Computed values

Ca<sub>2</sub>CdC<sub>3</sub>N<sub>6</sub> in C2/m by DFT-r2SCAN (remark: doubtful: it includes the strain energy of another functional's geometry) => mixing enthalpy with respect to R-3m CaCN<sub>2</sub> and R-3m CdCN<sub>2</sub> 1.219 meV per atom